DFT results

| Formula | Space group | Case | Functional | Remark | Result |
|---|---|---|---|---|---|
| Pt4CuAg3 | P2/m | (001) surface, sites: 1 | RPA, on RPBE's structures | - | adsorption energy ΔE_ads of O at the random-phase approximation (RPA) level 1.19 eV; RPA adsorption energy of OH 0.74 eV; RPA relative adsorption energy Ead(O) − Ead(OH) 0.45 eV |
| (100) Ta8C7 surface | #225 | sites: 1 | RPA, on RPBE's structures | - | adsorption energy ΔE_ads of O at the random-phase approximation (RPA) level -1.47 eV |
| (100) PdAsTe surface | #198 | sites: 1 | RPA, on RPBE's structures | - | adsorption energy ΔE_ads of O at the random-phase approximation (RPA) level 1.28 eV; RPA adsorption energy of OH 0.21 eV; RPA relative adsorption energy Ead(O) − Ead(OH) 1.07 eV |
| (101) L10 AgPd surface | - | sites: 1 | RPA, on RPBE's structures | - | adsorption energy ΔE_ads of O at the random-phase approximation (RPA) level 1.52 eV; RPA adsorption energy of OH 0.54 eV; RPA relative adsorption energy Ead(O) − Ead(OH) 0.97 eV |
| (0001) TlTa12Ge3C6Se6 surface | #189 | sites: 1 | RPA, on RPBE's structures | - | adsorption energy ΔE_ads of O at the random-phase approximation (RPA) level 2.09 eV |
| (100) BiRhSb surface | #14 | sites: 1 | RPA, on RPBE's structures | - | adsorption energy ΔE_ads of O at the random-phase approximation (RPA) level 1.14 eV; RPA adsorption energy of OH 0.52 eV; RPA relative adsorption energy Ead(O) − Ead(OH) 0.62 eV |
| (100) Bi3Pd surface | #15 | sites: 1 | RPA, on RPBE's structures | relaxed again into space group Ibca | adsorption energy ΔE_ads of O at the random-phase approximation (RPA) level 1.49 eV; RPA adsorption energy of OH 0.72 eV; RPA relative adsorption energy Ead(O) − Ead(OH) 0.77 eV |
| (0001) CuPt-type AgPt surface | - | sites: 1 | RPA, on RPBE's structures | - | adsorption energy ΔE_ads of O at the random-phase approximation (RPA) level 1.06 eV; RPA adsorption energy of OH 0.71 eV; RPA relative adsorption energy Ead(O) − Ead(OH) 0.36 eV |
| NiRhBi4 | P2/m | (110) surface, sites: 1 | RPA, on RPBE's structures | - | adsorption energy ΔE_ads of O at the random-phase approximation (RPA) level 1.25 eV; RPA adsorption energy of OH 0.74 eV; RPA relative adsorption energy Ead(O) − Ead(OH) 0.51 eV |
| Pt4Ag4Ga | P-3m1 | (0001) surface, sites: 1 | RPA, on RPBE's structures | - | adsorption energy ΔE_ads of O at the random-phase approximation (RPA) level 1.66 eV; RPA adsorption energy of OH 0.64 eV; RPA relative adsorption energy Ead(O) − Ead(OH) 1.02 eV |